1. BaSrHgAs2 (Cmc21), on the lattice of BaSrHgP2: PBEsol lowest optical phonon at the zone centre (negative if imaginary) 54.08 cm⁻¹
2. Sr3Ti2ZrO9 (P-3m1), +2.4% biaxial strain in (0001), no Poisson relaxation: r²SCAN (remark: without LO-TO splitting) highest zone-center phonon 794 cm⁻¹